- NaMnICl2 (P21/m): r2SCAN+U+rVV10 hole eff. mass (b direction) 0.46 mₑ